Simulation summary

bare (110) face of RuAl, surface Ru atom (bonded to 6 Al and 4 Ru, and to Mo of the adsorbate; 0.3 Å below the adsorbate-free surface's top heavy atom) beside intact adsorbed MoF6, θ = 1.00 nm⁻² by RPBE ΔSCF on r²SCAN+rVV10 geometries (remark: its lab check passed, but had no case like this; partly dissociated, with a bond stretched by over 18%; its calibration, in a metal, may not carry over; at best metastable, as a reacted form is lower) -> BE(Ru 3d5/2) relative to the Fermi edge with single-line experimental calibration 279.23 eV
Ta(NH₂)Cl* → Ta(HCl)(NH)* on the N-terminated ε-TaN(101̄1) surface by optB88-vdW//rev-vdW-DF2 (remark: this method puts whole depositions too far uphill) -> energy of reaction with all species adsorbed separately 2.44 eV
non-crystalline In–Ga–Zn oxide with [In]:[Ga]:[Zn] = 1:2:1, In atom (with a share of the trapped electrons; neighbours O at 2.07, 2.15, 2.41 and 2.58 Å; nearest metal Ga at 2.64 Å; 1.35 Å from the defect) at an O vacancy (charge 0; the missing O was bonded to 3 In and 1 Ga; nearest metals In at 1.3 Å, Ga at 2.0 Å, In at 2.4 Å, In at 2.5 Å and Zn at 3.1 Å) by r²SCAN ΔSCF (remark: not checked against measurements; a learned potential made the glass) -> In 3d XPS binding energy shift vs. the mean over In atoms in the defect-free film 0.14 eV
hexagonal tungsten carbide (WC) in P6̄m2, randomly distributed substitutional Cl on C sites, C-site fraction 6%, overall site fraction 2.9/100, no phonons, direction-averaged by r²SCAN + Kubo-Greenwood on PBEsol geometries (remark: not checked against measurements; over 15% unsure, as the sampled cells differ; the cells have too few levels near the Fermi level for a sure extrapolation) -> residual resistivity ρ0 64.6 μΩ cm, specific residual resistivity of the defects ρ0/c 22 μΩ cm per % of sites
HfSiO4 in I41/amd, Ru on Hf's site by HSE (remark: less sure for a partly filled d or f shell; the host's gap may be too narrow) -> trap level Et − Ev (1−/2−) 4.56 eV, trap depth Ec − Et (1−/2−) 2.66 eV, trap level Et − Ev (2−/4−) 6.28 eV, trap depth Ec − Et (2−/4−) 0.93 eV
Ca-Ti co-doped wurtzite AlN with 8.33% Ca and 8.33% Ti on the cation sites, (0001) film, εxx = εyy = -3%, single SQS cell (Al₄₀Ca₄Ti₄N₄₈), single ferroelectric domain by r²SCAN (remark: not checked against measurements) -> piezoelectric coefficient e33 1.00 C m⁻², piezoelectric coefficient e31 -0.66 C m⁻², piezoelectric coefficient e15 -0.53 C m⁻², effective e31 of a clamped film -0.99 C m⁻²
Ir(111) (clean surface), surface Ir atom (bonded to H and 9 Ir; 0.1 Å above the adsorbate-free surface's top heavy atom) beside the adsorbed product of the step H2O → OH* + H* (H2O dissociates at a bond to H), θ = 0.98 nm⁻² by RPBE ΔSCF on r²SCAN+rVV10 geometries (remark: the product may have lower forms) -> BE(Ir 4f7/2) relative to the Fermi edge with single-line experimental calibration 60.54 eV, binding energy offset of the iridium 4f7/2 photoemission peak from the substrate's own peak -0.26 eV
gaseous SO2Br2, name: dibromodioxosulfur by ωB97X-D3(BJ) -> distance between the central S atom and a coordinating O atom 1.419 Å, distance between the central S atom and a coordinating Br atom 2.180 Å, ∠Br–S–Br 101 deg, Br–S–O valence angle 108 deg, ∠O–S–O 123 deg
an isolated pair of neutral Sn and Os atoms, lowest electronic state found, head-on collision, by centre-of-mass energy by scalar-relativistic LDA (remark: not checked against measurements) -> r_min at 300 eV 0.991 Å, r_min at 1000 eV 0.746 Å, r_min at 3000 eV 0.551 Å
(0001)-cut slab of B4 (wurtzite, P63mc) GaN with 10 cationic layers and vacuum on both sides, 2×2 supercell, 3 OH⁻ adsorbed on the positive surface and as many H⁺ on the negative surface per 35 Å² cell by r²SCAN+rVV10 (remark: not checked against measurements) -> interlayer spacing between cation layers 7 and 8 (numbered from the positively polarized surface) 2.592 Å, interlayer spacing between cation layers 8 and 9 (numbered from the positively polarized surface) 2.592 Å, interlayer spacing between cation layers 9 and 10 (numbered from the positively polarized surface) 2.599 Å
a-Ga-Zn-O (cation ratio Ga:Zn = 1:1), O atom (bonded to 4 Zn at 1.94 to 2.04 Å), defect-free quenched configuration #1 by r²SCAN with semicore states (remark: such values missed their lab check; a learned potential made the glass; the sign means little, as η is near 1) -> ¹⁷O C_Q 1.49 MHz
LiTaO3 in R3c, LiNbO3-type structure, in biaxial tension in (10-10), equal strains in the plane, free along its normal by HSE06 on r²SCAN geometries (remark: past the first instability in r2SCAN; on a coarse k-mesh that may miss the band edges) -> energy gap Eg at the strain of maximum r2SCAN stress 5.16 eV
Mo(110), with half a layer of O in threefold hollows (2×1), Ru atom (bonded to 7 C) of intact adsorbed tricarbonyl(1,3-cyclohexadiene)ruthenium, coverage 0.89 per nm² by r²SCAN ΔSCF on r²SCAN+rVV10 geometries (remark: not checked against measurements; at best metastable, as a reacted form is lower; less sure for a transition metal in a compound) -> core-level Ru 3d5/2 binding-energy shift (relative to Ru bonded to 7 C in gaseous Ru(chd)(CO)3, after adding the adsorbate-free surface's work function) -1.62 eV, initial-state part of the Ru 3d5/2 shift (relative to Ru bonded to 7 C in gaseous Ru(chd)(CO)3, after adding the adsorbate-free surface's work function) 0.93 eV, final-state (screening) part of the Ru 3d5/2 shift (relative to Ru bonded to 7 C in gaseous Ru(chd)(CO)3, after adding the adsorbate-free surface's work function) -2.55 eV
free-standing (111) slab of polar orthorhombic (Pca21) HfO₂ with 2 cation layers, P ∥ c, 4 H₂O(ads) per face, 45 Å² cell by HSE06 on r²SCAN+rVV10 geometries (remark: not checked against measurements; some molecules are loosely bound and turn easily; sensitive to the arrangement of H; the k-mesh can miss a band edge) -> electron affinity (EA) based on the bulk conduction band edge, on the face with positive polarisation charge 0.24 eV, bulk-based EA of the negatively polarized surface 0.69 eV
an O vacancy with added 2 H near the interface of amorphous HfO2 on amorphous InGaZn4O7, 1.8 Å into the amorphous InGaZn4O7 from interface 1 by HSE (remark: one site in one model; a lower structure may be missing; the passivant doesn't stay bonded at the defect; binding against interstitial H probably comes from the glass's unlike sites, not an attraction; not checked against measurements) -> binding energy (positive if bound) relative to 2 separate atoms of interstitial H 5.8 Å into the amorphous InGaZn₄O₇, Fermi level at mid-gap of amorphous InGaZn₄O₇ 0.84 eV
single Mg atom on freestanding monolayer 1H-WSe₂ with one W and three adjacent Se atoms removed from the upper face by RPBE on r²SCAN+rVV10 geometries (remark: the same calculation in r2SCAN+rVV10 missed its lab check) -> adsorption energy at the most stable site, relative to the isolated atom (positive = bound) 2.02 eV, transition-state energy relative to the isolated atom, for passage through the sheet -1.64 eV, energy at the most stable site relative to an adatom on the pristine sheet -2.08 eV, saddle-point energy for permeation through the sheet, relative to an adatom on the pristine sheet -1.70 eV
OsO⁻ formation by electron attachment to gas-phase OsOF with loss of a neutral fluorine atom by B2GP-PLYP-D3(BJ)//ωB97X-D3(BJ) (remark: not checked against measurements) -> thermochemical threshold at 0 K 3.41 eV
S substituting for Si at the coincidence interface of Pnma NiSi(010) with Ta-terminated WC-type TaN(0001), lowest-energy site, one solute atom per 1.42 nm², 5:19 surface unit cell match, twist angle 7.4°, TaN strain 3.5% and -3% by r²SCAN (remark: an idealized interface, with no sites tried inside the TaN) -> shortest S-Ni distance from the solute 2.18 Å, shortest S-Ta distance from the solute 2.44 Å, shortest S-Si distance from the solute 3.00 Å, Bader partial charge of the S impurity atom -1.02 e, atomic volume of the S solute (Voronoi) 12.8 Å³
*CH₃CH(CH₃)CH₂C(CH₃)CH₃ → *CH₃CH(CH₃)CHC(CH₃)CH₃ + *H over Ru(0001) by rev-vdW-DF2 -> C-H bond length in the transition state (breaking bond) 1.43 Å, magnitude of the TS imaginary frequency with the slab atoms held fixed 547 cm⁻¹, total net Bader charge of the adsorbed species in the TS geometry -0.14 e, ZPVE correction to the forward barrier height -0.10 eV
AlSb in F-43m, vacancy on Sb's site, charge +3 by GGA-PBEsol (remark: its small supercell probably lowers the symmetry; a lower structure may have been missed; this charge state may not be the stable one) -> aluminum–vacancy separation for the 4 closest aluminum atoms 3.28 Å
monolayer GeSe (SnS type), biaxial strain ε = +4%, uniform polarization switching, fixed cell by GGA-PBEsol (remark: not checked against measurements) -> polarization switching barrier 50.99 meV per 4-atom cell
Cl on As's site in free-standing monolayer arsenene (buckled honeycomb) by r²SCAN+rVV10 -> stable charge state at midgap Fermi level 0.00 e
cubic indium arsenide (InAs) in F4̄3m, (111) coherent twin boundary, rotation twin, n = 2×10²⁰ cm⁻³ by HSE06 on r²SCAN geometries (remark: not checked against measurements; the cell has little or no gap) -> fault energy per unit area 14.2 mJ/m²
gas-phase dissociation Al(MeCp)Me → Al(MeCp) + CH3 by CCSD(T)//ωB97X-D3(BJ) (remark: not checked against measurements) -> bond strength (BDE, 0 K) 1.01 eV